DFT results

a-SiO$_2$ with an OH site density of 4.1 sites/nm², reaction [C2H3O2]* + Hf(MeCp)2Me2 → Me* + [C2H3O2]Hf(MeCp)2Me (Hf(MeCp)2Me2 = dimethylbis(methylcyclopentadienyl)hafnium) at a full inhibitor layer of acetic acid (bound by AcOH + OH* → C2H3O2* + H2O; 3.4 per nm²), less one molecule per cell,, 1.45 nm² supercell by rev-vdW-DF2//r2SCAN+rVV10 (remark: not checked against measurements; from a constrained structure, not a true saddle; one patch of a glass that a learned potential made; the slab has a lower form) -> transition-state level, with the zero of energy at the separated reactants 0.57 eV, activation barrier relative to the adsorbed state 1.28 eV
cubic MgO in Fm$\bar{3}$m, C dopant on an O site, charge +1, spin 3/2, about Oh symmetry, nucleus: C with 6 Mg at 2.25 Å, part of the defect and with the most spin by DD-PBE0 on HSE06 geometries -> ¹³C Fermi contact term a 1.71 MHz, dipolar ¹³C hyperfine coupling constant T (A∥ = a$_{iso}$ + 2T) 0.00 MHz, ∫(ρ↑ − ρ↓) dV over the atom's Voronoi cell 2.252 electrons
the gas-phase ion-pair formation e⁻ + C3F8 → C2F5⁻ + CF3⁺ + e⁻, parent molecule: octafluoropropane by r2SCAN-D4//ωB97X-D3(BJ) (remark: not checked against measurements) -> minimum energy thermochemically required for the reaction at 0 K 11.08 eV
orthorhombic YNiC$_2$ in Amm2, relaxed using the r2SCAN functional, a the shortest axis and c the longest by r2SCAN meta-GGA (remark: the lattice has imaginary phonons at 295 K in one or more functionals) -> resistivity–mean free path product for transport along a, constant-λ approximation 10.3 ×10⁻¹⁶ Ω m², (ρ₀λ)_b, constant mean free path 34.2 ×10⁻¹⁶ Ω m², ρ₀λ product along c (constant mean free path approximation) 62.6 ×10⁻¹⁶ Ω m², resistivity-mean free path product ρλ in the constant-λ approximation (from the orientationally averaged conductivity) 21.0 ×10⁻¹⁶ Ω m²
an extra Cu atom in amorphous GeO2, charge +2, Fermi level at mid-gap, mean over cells' lowest sites by HSE06 on r2SCAN geometries (remark: not checked against measurements; a learned potential made the glass) -> dissolution energy with respect to a free Cu atom -2.63 eV
wurtzite AlN in P63mc, As on Al's site, charge -1, spin 1/2, about Cs symmetry, nucleus: Al with 4 N at 1.88 to 1.90 Å, 5.07 Å from the atom with the most spin, mean of 2 alike by HSE06 hybrid DFT (remark: this charge is never the stable one) -> e²qQ/h of ²⁷Al 1.61 MHz, η$_{EFG}$ 0.40, ∫(ρ↑ − ρ↓) dV over the atom's Voronoi cell 0.004 electrons, site-projected net spin of s character (PAW sphere) 0.001 electrons, p-orbital spin population in the atom's PAW sphere 0.002 electrons
monoclinic HfO$_2$ in P2$_1$/c, As dopant on an O site, 3-fold Hf-coordinated O site, mean distance 2.08 Å, total magnetic moment 1 μB for q = +2 and 0 μB for q = +1, metastable configuration for q = +1 by r2SCAN meta-GGA (remark: it has rearranged away from the named sites; one charge is never the lowest (negative U); such energies were too low in their lab check) -> vertical emission energy for radiative capture of an electron by the defect in charge state +2 1.68 eV, Franck-Condon photoionization energy for electron release from charge +1 3.43 eV
4H-SiC in P6$_3$mc, B dopant on a C site, 4H polytype, charge +1, spin 1, on the quasi-cubic site of C, about Cs symmetry, nucleus: B with 4 Si at 1.93 to 2.01 Å, part of the defect and with the most spin by HSE06 hybrid DFT (remark: the ground state is unsure; in a test radical the isotropic part was over 25% off the all-electron value) -> A(¹¹B) principal value (smallest in magnitude) 14.0 MHz, principal ¹¹B hyperfine coupling constant with the second-largest absolute value -15.9 MHz, boron-11 HFC principal value (largest in magnitude) 18.0 MHz, core polarisation term of the ¹¹B isotropic HFCC -28.0 MHz
Cl substituting for Mo at the coincidence interface of tetragonal MoSi2(110) with Si-terminated 3C-SiC(111), areal solute density 1/0.71 nm⁻², commensurate 4:9 surface cells, θ = 0.1°, ε(SiC) = -2%, -2.3% by RPBE (remark: the same calculation in r2SCAN missed its lab check; an idealized interface, with no sites tried inside the SiC) -> change in Griffith work of interfacial separation per solute atom (Rice-Wang, negative if embrittling), solute on the MoSi$_2$ fracture surface -2.72 eV
tetragonal (P42/nmc) ZrO2 with Zn on 3.12% of the cation sites and compensating vacancies on 1.56% of the O sites, clamped to the polar phase's (111) plane at +2% biaxial strain, in its own lowest orientation, one quasi-random Zr31ZnO63 cell by r2SCAN meta-GGA (remark: not checked against measurements; the tetragonal cell is distorted, and is tetragonal only on average) -> calculated E$_g$ (counting any defect levels) 4.27 eV
α-phase Al$_2$O$_3$(0001) surface after hydroxylation, with an areal density of bridging OH of 15.3 nm⁻², reaction O-H* + O-SiH2(NHtBu)* → (O)2SiH2* + tBuNH2 (later ligand exchange; following O-H* + SiH2(NHtBu)2 → O-SiH2(NHtBu)* + tBuNH2; the grafted Si is bonded to one O of the surface), 1.37 nm² surface cell by HSE06-D3(BJ)//r2SCAN+rVV10 (remark: r2SCAN+rVV10 missed its lab check on barriers; a higher saddle may lie on the way) -> activation energy 0.85 eV
2H-WS2 (P63/mmc) with Ta on 12.5% of the W sites (2.3×10²¹ cm⁻³), bulk layered crystal, periodic array of neutral dopants, at the undoped r2SCAN+rVV10 lattice by r2SCAN on r2SCAN+rVV10 geometries (remark: not checked against measurements) -> spin–orbit coupling (SOC) contribution to the depth of E$_F$ below the valence band top for the pure host with rigid bands at the same hole density -0.058 eV
the reaction Ni(iPr-dad)2* → Ni(CH3CH(CH3)NCHCHNC(CH3)CH3)(iPr-dad)* + H* on Ni/Si-terminated NiSi(111), iPr-dad: 1,4-diisopropyl-1,4-diazabutadiene by RPBE//rev-vdW-DF2 (remark: the reactant is unbound in this method, so this means little; the top lies below the separated reactants or products) -> activation energy (E$_a$) relative to the adsorbed reactant state -0.14 eV
cubic PdAl in P2$_1$3, chlorine displaced off-center from the palladium lattice site by PBEsol + defect scattering theory (remark: not checked against measurements) -> specific residual resistivity (dilute limit) 64.4 μΩ cm per at.%
single Cu dopant replacing a host atom 3.0 Å under the Mo(100) surface by rev-vdW-DF2 (remark: this method missed its lab check on pure metals) -> energy to replace one molybdenum atom with copper using the elemental solids as reservoirs 1.07 eV, E$_{segr}$ from a like site at 4.6 Å depth to this site (negative if exothermic) -0.22 eV
Ga substituting for one Al atom at a depth of 2.1 Å in Al/Ru-terminated RuAl(110) by BEEF-vdW on rescaled rev-vdW-DF2 geometries (remark: the same calculation in rev-vdW-DF2 missed its lab check on pure metals) -> reaction energy of Ga-for-Al substitution by GaH$_3$ gas, with 3/2 H$_2$(g) and solid Al as by-products -0.59 eV, E$_{segr}$ from a like site at 4.2 Å depth to this site (negative if exothermic) 0.02 eV